Sc3Co2In4 (P-6, no. 174), Co_Sc^{0}, 27-atom cell, from the pure elements
functional: r2SCAN+rVV10
remark: doubtful: it includes the strain energy of another functional's geometry
energy of formation: 2.50 eV

MgCO3 (P321, no. 150), Vac_O^{0} (site 2 of 2), 45-atom cell, from the pure elements
functional: optB88-vdW
remark: doubtful: it includes the strain energy of another functional's geometry
energy of formation: 4.96 eV